compound	symmetry	method	remark	total energy with respect to the I41md structure [meV/atom]
NbP	P6$_{3}$/mmc	r²SCAN	doubtful: it includes the strain energy of another functional's geometry	427.8